Simulation summary

The band of the Ge-P stretch of PH2 bonded to Ge (one mode per cell) at the reacting site after the step PH3(g) → PH2* + H* (at the two atoms of one dimer (bare Ge and bare Ge)) on pristine Si(001)(2×1) (2.4 nm² surface cell) was studied in r²SCAN+rVV10 (remark: the product may have lower forms), where its average length of the stretching bonds equals 2.335 Å and its Cartesian interatomic force constant along the bond equals 8.5 eV/Å².